AlZnY$_{2}$ (space group P4/mmm, #123)
functional: WC
DOS within ~0.2 eV of E$_{F}$: 0.622 states/eV per atom
mean Fermi velocity ⟨v$_{F}$⟩: 3.381 10⁵ m/s

Al$_{4}$Cu$_{5}$Ni (space group Cm, #8), (010) surface, film thickness 6.1 Å
functional: PBEsol
remark: doubtful
DOS within ~0.2 eV of E$_{F}$: 0.510 states/eV per atom

Zr$_{3}$GeO (space group Cmcm, #63)
functional: EV93
DOS within ~0.2 eV of E$_{F}$: 0.382 states/eV per atom

Al$_{2}$ZnAu$_{2}$ (space group Pmmn, #59), (010) surface, film thickness 8.7 Å
functional: PBEsol
DOS within ~0.2 eV of E$_{F}$: 0.371 states/eV per atom

Sn$_{2}$Rh (space group I4/mcm, #140)
functional: r2SCAN+SOC
DOS within ~0.2 eV of E$_{F}$: 0.375 states/eV per atom

Hf$_{3}$Si (space group I4/mmm, #139), (100) surface, film thickness 8.2 Å
functional: LDA
DOS within ~0.2 eV of E$_{F}$: 1.199 states/eV per atom

Al$_{2}$GaPAs$_{2}$ (space group Immm, #71)
functional: r2SCAN+D4
DOS within ~0.2 eV of E$_{F}$: 0.378 states/eV per atom

PdCo$_{2}$Ti$_{2}$ (space group P4/mbm, #127)
functional: PBEsol
DOS within ~0.2 eV of E$_{F}$: 0.927 states/eV per atom
G$_{Hill}$: 65.13 GPa
Hill Young's modulus E$_{H}$: 175.7 GPa
c$_{11}$: 271.0 GPa
c$_{12}$: 178.1 GPa
c$_{13}$: 144.9 GPa

InAg (space group P2$_{1}$/m, #11), (100) surface, film thickness 13.0 Å
functional: r2SCAN
DOS within ~0.2 eV of E$_{F}$: 0.329 states/eV per atom

TaYN$_{2}$ (space group Pnma, #62), (010) surface, film thickness 8.0 Å
functional: HSE12s+SOC
DOS within ~0.2 eV of E$_{F}$: 0.290 states/eV per atom

CuAg$_{4}$ (space group R$\bar{3}$m, #166)
functional: HSE12s
DOS within ~0.2 eV of E$_{F}$: 0.232 states/eV per atom

RhTi$_{2}$ (space group I4/mmm, #139), (001) surface, film thickness 4.8 Å
functional: PBEsol
DOS within ~0.2 eV of E$_{F}$: 1.671 states/eV per atom

Pt$_{3}$Sc$_{2}$Mg$_{2}$ (space group R$\bar{3}$m, #166)
functional: HSE06
DOS within ~0.2 eV of E$_{F}$: 0.470 states/eV per atom

Cu$_{2}$Ni (space group P$\bar{3}$m1, #164), (0001) surface, film thickness 18.4 Å
functional: PBEsol
DOS within ~0.2 eV of E$_{F}$: 0.609 states/eV per atom

Pt$_{2}$FeZr$_{5}$ (space group Pbam, #55), (100) surface, film thickness 7.2 Å
functional: LDA
DOS within ~0.2 eV of E$_{F}$: 0.688 states/eV per atom

Cu$_{6}$Au$_{5}$Pt (space group Immm, #71), (001) surface, film thickness 11.8 Å
functional: PBEsol
remark: doubtful
DOS within ~0.2 eV of E$_{F}$: 0.298 states/eV per atom